Computed values

DFT (LDA) gives a NbScSi2(010) slab (Pmn2_1) (film 13.9 angstroms in thickness) (remark: doubtful: it includes the strain energy of another functional's geometry) a surface energy of 2.03 J/m².
DFT-r2SCAN predicts that the (110) surface of ScAlN2 (P4/mmm) (8.7 Å film) (remark: doubtful: it includes the strain energy of another functional's geometry) has a surface energy of 1.13 J/m².
EAM (force field) predicts that a fcc Ni(111) slab (film 4.0 angstroms in thickness) has a surface energy of 1.44 J/m². Experimentally, Ni (Fm-3m) has a mean surface energy of 1.82 J/m².
DFT-PBEsol predicts that an AgCuSe3Sn(010) slab (Cm) (film 8.3 angstroms in thickness) has a surface energy of 0.32 J/m².
DFT-PBE predicts that a HfMoN2(11-20) slab (P-6m2) (film 4.4 angstroms in thickness) (remark: doubtful: it includes the strain energy of another functional's geometry) has a surface energy of 2.38 J/m².
DFT-PBEsol gives an alpha-NaS(10-10) slab (P-62m) (film 11.1 angstroms in thickness) (remark: doubtful: it includes the strain energy of another functional's geometry) a surface energy of 0.45 J/m².
EAM (force field) predicts that a D0a Ni3Ta(100) slab (film 8.5 angstroms in thickness) has a surface energy of 2.09 J/m².
DFT-PBEsol predicts that a GeSb2Te4(10-11) slab (R-3m) (film 11.0 angstroms in thickness) has a surface energy of 0.34 J/m².
DFT-PBE gives a N5Nb3V2(010) slab (Amm2) (film 14.3 angstroms in thickness) (remark: doubtful: it includes the strain energy of another functional's geometry) a surface energy of 3.00 J/m².
SevenNet-l3i5 (machine-learned potential) predicts that an AuCa3(010) slab (Pnma) (film 9.7 angstroms in thickness) has a surface energy of 0.26 J/m².
PBEsol+D3(BJ) gives a zinc blende InP(110) slab (F-43m) (film 12.6 angstroms in thickness) (remark: doubtful: it includes the strain energy of another functional's geometry) a surface energy of 0.91 J/m². As measured, it has a surface energy of 0.86 J/m² (single crystal, (110) face, indentation bend fracture).
PET-OMat-S (machine-learned potential) predicts that a HgTe(110) slab (F-43m) (film 11.8 angstroms in thickness) has a surface energy of 0.10 J/m².
PET-OMAD-S (machine-learned potential) gives a B11 CuTi(101) slab (film 11.1 angstroms in thickness) a surface energy of 2.32 J/m².
DFT-PBE predicts that a C2ScV(10-10) slab (R-3m) (film 5.3 angstroms in thickness) has a surface energy of 2.83 J/m².
SevenNet-0+D3(BJ) (machine-learned potential) gives the (110) surface of SiGeO4 (C2221) (10.0 Å film) (remark: doubtful: the cells may differ in a second way, such as a distortion that only some of them made, so their differences needn't come from the stated change) a surface energy of 1.21 J/m².
DFT-PBE gives a CoSiV(100) slab (Pnma) (film 11.9 angstroms in thickness) a surface energy of 3.10 J/m².
DFT (LDA) predicts that an AgAl2Co(110) slab (P4/mmm) (film 4.1 angstroms in thickness) (remark: doubtful: it includes the strain energy of another functional's geometry) has a surface energy of 1.83 J/m².
DFT-PBEsol gives a (010) slab of sinoite (N2OSi2) (film 8.3 angstroms in thickness) a surface energy of 2.19 J/m².
DFT (LDA) gives an AlAs3GaIn(11-20) slab (P3m1) (film 4.1 angstroms in thickness) a surface energy of 0.63 J/m².
DFT (LDA) predicts that an AsPSnZn(010) slab (Cc) (film 8.1 angstroms in thickness) (remark: doubtful: it includes the strain energy of another functional's geometry) has a surface energy of 0.80 J/m².
EAM (force field) gives a CrB-type NiZr(001) slab (film 8.0 angstroms in thickness) a surface energy of 2.03 J/m².
DFT (LDA) predicts that a bcc Mo(001) slab (film 6.3 angstroms in thickness) (remark: doubtful: it includes the strain energy of another functional's geometry) has a surface energy of 3.66 J/m². Measurements on Mo (Im-3m) find a mean surface energy of 1.96 J/m² (solid-vapor, at the melting point).
PET-MAD-S 1.6 (machine-learned potential) predicts that a Cd3SSeTe(010) slab (Imm2) (film 6.6 angstroms in thickness) has a surface energy of 0.38 J/m².
DFT (LDA) gives a BNi2(101) slab (I4/mcm) (film 8.1 angstroms in thickness) (remark: doubtful: it includes the strain energy of another functional's geometry) a surface energy of 3.15 J/m².